| Compound | Space group | System | expt. | Theory | Remark | Result |
|---|---|---|---|---|---|---|
| Cu₅Au₆ | Immm | Zn_Au center (next to 5 Au and 6 Cu), 1 in 18 | - | DFT (r2SCAN) | - | density of states within about 0.4 eV of the Fermi level 0.280 states/eV per atom |
| ZnNi₂Co | I4/mmm | (100)-oriented surface, 3.5 Å film | - | DFT (r2SCAN) | - | work function 4.65 eV |
| Sc3Pt2Al | Immm | (100) surface, 3.5 Å film | - | DFT (LDA) | - | calculated band gap 0.00 eV |
| TiSiC₂ | Pmc2₁ | (010)-oriented surface, 11.9 Å film | - | DFT (PBEsol) | - | work function 3.89 eV |
| AlCo₂Mo | P4/mmm | (110)-oriented surface, 3.8 Å film | - | DFT (r2SCAN) | - | mean distance to the nearest neighbour 2.439 Å; distance between the film's outermost nuclei 2.237 Å; shortest distance between two atoms 2.434 Å |
| ScPdCuSn | F-43m | - | - | r2SCAN+rVV10 | - | density of states within about 0.4 eV of the Fermi level 0.334 states/eV per atom |
| RuO2 | P42/mnm | (100) surface, 4.5 Å film | - | DFT (r2SCAN) | - | density of states within about 0.2 eV of the Fermi level 0.858 states/eV per atom |
| ScAg3AsPO8 | Cm | - | - | DFT (r2SCAN) | - | electron effective mass 0.49 m_e |
| L12 AgPt₃ | - | Li_Pt center, 4.17% Li | - | DFT (PBEsol) | - | density of states within about 0.4 eV of the Fermi level 0.879 states/eV per atom |
| Pd₄PtCu₃Fe | Fmm2 | - | - | DFT (r2SCAN) | - | density of states within about 0.4 eV of the Fermi level 0.524 states/eV per atom; spin polarisation near the Fermi level -28.33 %; largest spin moment on one atom 3.459 μB; energy of mixing from FePt4Pd4 and FeCu4Pd4 in the I4/mmm structure -28.78 meV/atom |
| Mn₂CrSi | P4/mmm | V_Si[0] center, 32-atom cell | - | OFR2 | - | density of states within about 0.4 eV of the Fermi level 0.842 states/eV per atom |
| SnSb3 | R-3m | (10-11) surface, 12.3 Å film | - | HISS+SOC | - | calculated band gap 0.00 eV |
| oP10-CrB₄ | - | (001)-oriented surface, 5.7 Å film | - | hybrid DFT (HSE06) | - | work function 4.45 eV |
| ZrSc₂Mg | P4/mmm | - | - | DFT (r2SCAN) | - | density of states within about 0.4 eV of the Fermi level 1.008 states/eV per atom |
| PtN₂ | Pa-3 | Ge_N center, 1 in 16 | - | MS-PBEl | doubtful: the moment doesn't fit the electron count, so bands are partly filled on this k-mesh | net spin moment of the cell 0.533 μB; largest spin moment on one atom 0.173 μB |
| TlCsSe₂ | I4/mcm | - | - | WC | - | volume 33.0 Å³/atom |
| Ni₂CoFe₅ | P1 | close pair | - | HSEsol | - | density of states within about 0.4 eV of the Fermi level 0.325 states/eV per atom; spin polarisation near the Fermi level -34.92 %; net spin moment of the cell 36.66 μB; largest spin moment on one atom 3.143 μB |
| BiLa₃Se₂ | P-3m1 | (10-10)-oriented surface, 7.6 Å film | - | DFT (r2SCAN) | doubtful: the gap is so narrow that the bands may be crossed or inverted | calculated smallest direct gap 0.061 eV |
| PdSc | Cmcm | (010)-oriented surface, 9.8 Å film | bulk PdSc (CsCl type, Pm-3m): band gap = 0 eV (a metal, no gap) | HSEsol | - | calculated band gap 0.00 eV |
| La2Zn6SiGe | Amm2 | - | - | WC | - | formation energy -0.47 eV/atom |
| MnCsCl₃ | R3m | In_Mn center (site 2 of 3), 1 in 6 | - | PBEsol+DMFT | - | largest lasting moment of a d shell in the paramagnet 4.848 μB; largest instantaneous moment of a d shell 4.863 μB |
| YCaO₂Cl | C2/m | (010)-oriented surface, 3.9 Å film | - | HISS | - | ionization potential 7.06 eV |
| AlCu₂Ba | Pmmn | (010)-oriented surface, 13.9 Å film | - | HSE12 | doubtful | density of states within about 0.2 eV of the Fermi level 0.399 states/eV per atom |
| AlAg₆Mg₅ | C2/m | Mg_Ag[0] center (next to 6 Ag, 2 Al and 6 Mg), 24-atom cell, from the pure elements | - | SevenNet-l3i5 (machine-learned potential) | - | formation energy 0.35 eV |